Simulation summary

DyBS3 in P63/m
functional: r2SCAN
volume per atom: 23 Å^3/atom

Ac1 Ni1 O3 in Pm-3m
functional: r2SCAN
largest local moment: 1.04 μ_B
saturation magnetization: 0.20 T
absolute value of the spin polarization at EF: 100 %
magnetic energy difference ΔE = E_other − EFM (lowest-energy other order): 9 meV per magnetic atom